Simulation summary

Calculations on Zn2CdO3 [Cm] ([100] axis strained uniaxially by +3%) with CHGNet 0.3.0 (machine-learned potential) yield a volume of 14 Å³/atom.